Computed values

Calculations on a (110)-oriented surface of Ga$_2$SiS (I-42d) (7.8-Å-thick slab) with HSE06 yield a calculated E$_g$^dir of 1.840 eV.

Calculations on La$_2$BiO$_2$ (I4/mmm) with r²SCAN+rVV10 yield a near-Fermi-level density of states (DOS, window half-width ≈ 0.4 eV) of 0.165 states/eV per atom.

Calculations on the neutral point defect v$_\text{O}$ (5-fold site) in CsSr$_2$Nb$_3$O$_{10}$ (P4/mmm) (32-atom supercell) with PBEsol (remark: doubtful) yield a net spin magnetisation per cell of 0.306 Bohr magnetons and a maximum atom-resolved spin moment of 0.041 Bohr magnetons.

With r²SCAN+SOC, we obtain for ZrRhPdAu (Pmmm) (remark: doubtful: the average over energy may be far from the value at the Fermi level itself, and can even change the other way) a near-Fermi-level density of states (DOS, window half-width ≈ 0.4 eV) of 0.316 states/eV per atom.

Calculations on the (11-20) surface of LaNiO3 (R-3c) (5.4 Å film) with AM05 yield a work function of 5.11 eV.

Calculations on chalcopyrite-type CuPN$_2$ with mBJ yield a calculated largest energy gap near the Fermi level of 2.391 eV and a calculated electronic gap between occupied and empty levels of 2.391 eV.

With r2SCAN, we obtain for a (100)-oriented surface of Mg$_2$Pd$_3$Zn$_4$ (C2/m) (8.3-Å-thick slab) a surface energy per unit area of 1.38 J m⁻².

Calculations on Mo$_2$Al$_2$B$_7$C (Fmm2) (closely spaced dopants) with HISS yield a near-Fermi-level density of states (DOS, window half-width ≈ 0.4 eV) of 0.183 states/eV per atom.

Calculations on the point defect K$_\text{Y}$ in wakefieldite (YVO$_4$) (1/6 substitution) with r2SCAN (remark: doubtful) yield a net spin magnetisation per cell of 0.446 Bohr magnetons and a maximum atom-resolved spin moment of 0.105 Bohr magnetons.

With HSE06, we obtain for a (100)-oriented surface of Cd$_2$OSe (Cmc2$_1$) (5.6-Å-thick slab) an ionization potential (IP) of 5.80 eV.

Calculations on a (001)-oriented surface of Ir$_5$Al$_6$ (Immm) (6.3-Å-thick slab) with PBEsol yield a near-Fermi-level density of states (DOS, window half-width ≈ 0.2 eV) of 0.372 states/eV per atom.

With PBEsol, we obtain for the neutral point defect C$_\text{i}$ in Ca$_4$HfNb$_3$N$_8$ (R-3m) (32-atom supercell, elemental reference states) a formation energy of 4.17 eV.

With r²SCAN+D3(BJ)-ATM+SOC, we obtain for the point defect W$_\text{Mo}$ in TiMoAlN (P6$_3$mc) (1/8 substitution) a near-Fermi-level density of states (DOS, window half-width ≈ 0.4 eV) of 0.546 states/eV per atom.

Calculations on a (11-20)-oriented surface of RbGeSbBr$_6$ (P312) (3.6-Å-thick slab) with sX-LDA yield a conduction band minimum below the vacuum level of 4.00 eV.

Calculations on Mg2Zn8Se2TeS7 (Pm) with RS-DDH yield a calculated bandgap of 2.21 eV.

With PBEsol, we obtain for the point defect Li$_\text{Zn}$ in Y$_2$Co$_2$Zn (P4/mbm) (1/6 substitution) (remark: doubtful: the cells may be in different spin or electronic states, so their differences needn't come from the stated change) an energy of substitution of 0.73 eV.

Calculations on a (0001)-oriented surface of TaRu$_3$ (R-3m) (15.4-Å-thick slab) with HSE06 yield a work function of 4.53 eV.

With r²SCAN+D3(BJ), we obtain for a sheet of InGa2TeSe2 (Cm) (1 layer) a heat of formation of -0.51 eV atom⁻¹.

With HSE06, we obtain for GaB$_3$P$_4$ (Amm2) a calculated bandgap of 0.71 eV.

With LAK, we obtain for Ti$_6$CuAl$_5$ (Cmmm) a near-Fermi-level density of states (DOS, window half-width ≈ 0.4 eV) of 0.832 states/eV per atom.

With PBEsol+SOC, we obtain for a (0001) film of Ba (about 14 Å thick) a work function of 2.40 eV.

Calculations on Ir$_2$Pt$_2$Ni$_3$ (C2/m) with PET-OMat-S (machine-learned potential) yield a mean atomic volume of 13.4 Å3/atom.

With TPSSh, we obtain for In substituting for Ta in wolframite-type ScTaO4 (P2/c) (1 in 8) a calculated largest energy gap near the Fermi level of 3.569 eV, a calculated electronic gap between occupied and empty levels of 1.322 eV, a net spin magnetisation per cell of 2 Bohr magnetons and a maximum atom-resolved spin moment of 0.670 Bohr magnetons.

Calculations on the (110) surface of Ir4Al (I4/m) (8.5 Å film) with HSE06 yield a near-Fermi-level density of states (DOS, window half-width ≈ 0.2 eV) of 0.354 states/eV per atom.